At the HISS+SOC level, L12 TiPt3 in Pm-3m (at 8 GPa) shows a lowest zone-center optical phonon frequency (negative if imaginary) of 116.7 cm⁻¹.
According to DFT (r2SCAN), InRuSc2 in P4/mmm, #123 (at 4.5 GPa) has a lowest zone-center optical phonon frequency (negative if imaginary) of 119.8 cm⁻¹.
According to DFT (r2SCAN), AlGaPAs in R3m, #160 has a lowest zone-center optical phonon frequency (negative if imaginary) of 77.75 cm⁻¹, an average lattice thermal conductivity at 300 K of 49.48 W/(m K), a κ_ph(300 K) perpendicular to the c axis of 51.15 W/(m K), a c-axis component of the lattice thermal conductivity tensor at 300 K of 46.12 W/(m K) and a directionally averaged lattice thermal conductivity at 300 K without isotope scattering of 50.92 W/(m K).
According to HSE06+D3, SiSSe in C2/m, #12 (-4.5% biaxial strain in the (001) plane) has a lowest zone-center optical phonon frequency (negative if imaginary) of 53.46 cm⁻¹.
At the MACE-MPA-0 (machine-learned potential) level, Al2FeMn in P4/mmm, #123 (+2% biaxial strain in the (100) plane, other dimensions held) shows a lowest zone-center optical phonon frequency (negative if imaginary) of 168.8 cm⁻¹.
According to PET-OMat-S (machine-learned potential), B19 IrW (+1.5% biaxial strain in the (100) plane) has a lowest zone-center optical phonon frequency (negative if imaginary) of 83.14 cm⁻¹.
According to DFT-PBEsol, NaAgAu2Se2 in C2/m has a lowest zone-center optical phonon frequency (negative if imaginary) of -48.68 cm⁻¹, an ε_∞ (isotropic average) of 8.278 and a directionally averaged long-wavelength refractive index of 2.877.
At the DFT-PBEsol level, La2GeMoO8 in I-4 (+0.8% biaxial strain in the (001) plane) shows a lowest zone-center optical phonon frequency (negative if imaginary) of 73.51 cm⁻¹, an ε_∞ (isotropic average) of 4.744, a directionally averaged long-wavelength refractive index of 2.178 and a linear birefringence (e-ray index minus o-ray index) of -0.055.
According to r²SCAN+D3(BJ), InHSe in P-1 (remark: doubtful) has a lowest zone-center optical phonon frequency (negative if imaginary) of 39.41 cm⁻¹.
According to DFT-PBEsol, Ga2In3N4As in R3m, #160 (+2.25% uniaxial strain along [0001]) has a lowest zone-center optical phonon frequency (negative if imaginary) of 43.15 cm⁻¹.
At the DFT (LDA) level, Mg4CsPAs2 in P4/mmm, #123 shows a lowest zone-center optical phonon frequency (negative if imaginary) of 46.54 cm⁻¹.
At the DFT-PBEsol level, AlNaSiSe4 in I-4, #82 (on the lattice of AgAlSiSe4) shows a lowest zone-center optical phonon frequency (negative if imaginary) of 54.26 cm⁻¹.
According to hybrid DFT (HSE06), zincblende SiGe in F-43m, #216 (+2.25% uniaxial strain along [110]) has a lowest zone-center optical phonon frequency (negative if imaginary) of 412.1 cm⁻¹.
According to hybrid DFT (HSE06), Ge3Si7 in Imm2, #44 (+1% uniaxial strain along [010]) has a lowest zone-center optical phonon frequency (negative if imaginary) of 85.20 cm⁻¹.
At the PET-OMat-S+D3(BJ) (machine-learned potential) level, GaCuSeTe in I212121, #24 shows a lowest zone-center optical phonon frequency (negative if imaginary) of 47.00 cm⁻¹.
At the DFT (r2SCAN) level, RbCO3 in R-3c, #167 (on the lattice of CsCO3) shows a lowest zone-center optical phonon frequency (negative if imaginary) of 47.10 cm⁻¹.
At the DFT-PBEsol level, Sn3GeO8 in P-4m2 (+2% biaxial strain in the (110) plane) shows a lowest zone-center optical phonon frequency (negative if imaginary) of 54.90 cm⁻¹.
At the PET-OMat-S (machine-learned potential) level, AlCu in Pnma, #62 shows a lowest zone-center optical phonon frequency (negative if imaginary) of 34.55 cm⁻¹.
At the rev-vdW-DF2 level, AlBNAs in Amm2, #38 shows a lowest zone-center optical phonon frequency (negative if imaginary) of 195.7 cm⁻¹.
At the hybrid DFT (HSE06) level, TaPd2 in Immm (+3.6% biaxial strain in the (001) plane, other dimensions held) shows a lowest zone-center optical phonon frequency (negative if imaginary) of 99.34 cm⁻¹.
According to DFT (r2SCAN), white tin (Sn) (+2% biaxial strain in the (110) plane) has a lowest zone-center optical phonon frequency (negative if imaginary) of 49.29 cm⁻¹.
According to hybrid DFT (HSE06), AgMo3 in Immm, #71 has a lowest zone-center optical phonon frequency (negative if imaginary) of 120.2 cm⁻¹.
At the DFT (r2SCAN) level, AlLaTe2 in Pm, #6 (-3.6% uniaxial strain along [001], other dimensions held) shows a lowest zone-center optical phonon frequency (negative if imaginary) of 78.75 cm⁻¹.
According to DFT-PBEsol, Nb3V in Cmcm has a lowest zone-center optical phonon frequency (negative if imaginary) of 102.7 cm⁻¹, a dimensionless electron–phonon coupling λ_el-ph of 1.488 and an electronic mean free path at T = 300 K of 1.834 nm.
According to DFT-PBEsol, scheelite-type MoSrO4 in I41/a, #88 (+4.5% biaxial strain in the (100) plane, other dimensions held) has a lowest zone-center optical phonon frequency (negative if imaginary) of 86.61 cm⁻¹, an ε_∞ (isotropic average) of 3.510 and a directionally averaged long-wavelength refractive index of 1.873. Experiment gives unstrained MoSrO4 (I41/a) a refractive index of 1.91 (at 589 nm).
At the PET-MAD-S 1.6 (machine-learned potential) level, Nb2CaO6 in C2/m, #12 shows a lowest zone-center optical phonon frequency (negative if imaginary) of 137.1 cm⁻¹, an average lattice thermal conductivity at 300 K of 6.573 W/(m K) and a directionally averaged lattice thermal conductivity at 300 K without isotope scattering of 6.589 W/(m K).
According to MACE-MPA-0 (machine-learned potential), SnAlAg2 in P4/mmm, #123 has a lowest zone-center optical phonon frequency (negative if imaginary) of 32.44 cm⁻¹.
At the PET-OMat-S (machine-learned potential) level, MoZnN2 in P63mc, #186 shows a lowest zone-center optical phonon frequency (negative if imaginary) of 51.72 cm⁻¹.
According to DFT-PBEsol, IrRuMoO6 in P3m1, #156 (+0.5% biaxial strain in the (0001) plane) has a lowest zone-center optical phonon frequency (negative if imaginary) of 146.4 cm⁻¹.
According to DFT (r2SCAN), InCl in P63/mmc, #194 has a lowest zone-center optical phonon frequency (negative if imaginary) of -89.46 cm⁻¹.
According to DFT (r2SCAN), NbAlPb2O6 in Fm-3m, #225 (+3.6% shear strain between [001] and [110]) has a lowest zone-center optical phonon frequency (negative if imaginary) of -41.29 cm⁻¹, an ε_∞ (isotropic average) of 6.147 and a directionally averaged long-wavelength refractive index of 2.479.
According to DFT (r2SCAN), Zn3CdS3Se in R3m, #160 (+1.5% shear strain between [0001] and [11-20]) has a lowest zone-center optical phonon frequency (negative if imaginary) of 41.23 cm⁻¹.